Computed values

According to r²SCAN+rVV10, Au₃Cs₂Cu₃S₄ (P1̄, no. 2) has a calculated density of 6.04 g cm⁻³, a signed distance to the hull of all other phases (positive above) of 23 meV atom⁻¹ and a cohesive energy per atom of 3.70 eV atom⁻¹.
According to DFT (r2SCAN), Ga3AlAs4 (I-42m) has a calculated density of 4.88 g cm⁻³, a signed distance to the hull of all other phases (positive above) of 3 meV atom⁻¹ and a cohesive energy per atom of 3.44 eV atom⁻¹.